DFT results

Formula & Space group & Functional & Result \\
\hline
tetragonal BeCP$_2$ & I$\bar{4}$2d & GW (G₀W₀@r2SCAN) & calculated energy band gap 2.14 eV \\
trigonal scandium hafnium nitride ScHf$_2$N$_3$ & P$\bar{3}$m1 & r2SCAN & net spin moment 0.00 μ_B/atom \\